With r2SCAN, we obtain for Pd substituting for Cu (site 1 of 2) in Cu3PS4 (space group Pmn21) (1 in 12) a total spin moment m_s of the cell of 1 Bohr magnetons and a largest local spin magnetic moment μ_spin of 0.399 Bohr magnetons.

With r2SCAN, we obtain for chlorine-site sulfur in CsICl6 (space group R-3m, rhombohedral) (1 out of 24) a total spin moment m_s of the cell of 1 Bohr magnetons and a largest local spin magnetic moment μ_spin of 0.717 Bohr magnetons.

Calculations on a neutral niobium monovacancy in Cu3NbS2Te2 (space group Cmm2, orthorhombic) (32-atom supercell) with r2SCAN+D3(BJ) (remark: doubtful: the moment doesn't fit the electron count, so bands are partly filled on this k-mesh) yield a total spin moment m_s of the cell of 1.148 Bohr magnetons and a largest local spin magnetic moment μ_spin of 0.164 Bohr magnetons.

Calculations on a neutral tin monovacancy in Cd3SnTe4 (space group I-42m, tetragonal) (32-atom supercell) with r2SCAN+rVV10 (remark: doubtful) yield a total spin moment m_s of the cell of 0.500 Bohr magnetons and a largest local spin magnetic moment μ_spin of 0.066 Bohr magnetons.

With WC, we obtain for gallium-site tantalum in hexagonal gallium(III) phosphide (1 out of 18) a total spin moment m_s of the cell of 2 Bohr magnetons and a largest local spin magnetic moment μ_spin of 0.957 Bohr magnetons.

Calculations on Ba substituting for Cs in CsKPdH4 (space group I-4m2) (1 in 4) with r2SCAN+D3(BJ) (remark: doubtful) yield a total spin moment m_s of the cell of 0.153 Bohr magnetons and a largest local spin magnetic moment μ_spin of 0.009 Bohr magnetons.

Calculations on gallium-site zinc (site 4 of 4) in Ga4SeS3 (space group P-6m2, hexagonal) (1 out of 24) with rMS-RPBEl (remark: doubtful) yield a total spin moment m_s of the cell of 0.126 Bohr magnetons and a largest local spin magnetic moment μ_spin of 0.021 Bohr magnetons.

With HSE03, we obtain for a neutral cobalt monovacancy (site 2 of 5) in FeCo14Ge (space group P4/mmm, tetragonal) (32-atom supercell) a total spin moment m_s of the cell of 56.62 Bohr magnetons and a largest local spin magnetic moment μ_spin of 3.315 Bohr magnetons.

With r2SCAN+rVV10, we obtain for molybdenum-site silicon in wolframite-type nickel molybdate (1 out of 4) (remark: not the ground state) a total spin moment m_s of the cell of 6.001 Bohr magnetons and a largest local spin magnetic moment μ_spin of 1.535 Bohr magnetons.

With BLYP, we obtain for silicon-site manganese in disilicon dinitride oxide (Si2N2O) (space group Cmc21, orthorhombic) (1 out of 16) a total spin moment m_s of the cell of 3 Bohr magnetons and a largest local spin magnetic moment μ_spin of 2.555 Bohr magnetons.

With optB86b-vdW, we obtain for a neutral arsenic monovacancy in Al4AsSb3 (space group I-42m, tetragonal) (32-atom supercell) (remark: doubtful) a total spin moment m_s of the cell of 0.330 Bohr magnetons and a largest local spin magnetic moment μ_spin of 0.023 Bohr magnetons.

With r2SCAN, we obtain for oxygen-site bromine (site 1 of 3) in silicon dioxide (SiO2) (space group C2/c, monoclinic) (dopant: Br, 4.17%) a total spin moment m_s of the cell of 1 Bohr magnetons and a largest local spin magnetic moment μ_spin of 0.136 Bohr magnetons.

Calculations on a neutral F interstitial in SrCoAsO6 (space group P312) (27-atom cell) with r2SCAN yield a total spin moment m_s of the cell of 3 Bohr magnetons and a largest local spin magnetic moment μ_spin of 1.213 Bohr magnetons.

With PBEsol, we obtain for a neutral selenium monovacancy in La3SeO3 (space group R-3, rhombohedral) (28-atom supercell) (remark: doubtful) a total spin moment m_s of the cell of 0.130 Bohr magnetons and a largest local spin magnetic moment μ_spin of 0.004 Bohr magnetons.

Calculations on nickel-site iridium in BaNiO2 (space group Cmcm, orthorhombic) (1 out of 8) with r2SCAN+rVV10 yield a total spin moment m_s of the cell of 1 Bohr magnetons and a largest local spin magnetic moment μ_spin of 0.378 Bohr magnetons.

With HISS, we obtain for iron-site titanium in Ac2FeN3 (space group Immm, orthorhombic) (1 out of 6) (remark: doubtful) a total spin moment m_s of the cell of 2 Bohr magnetons.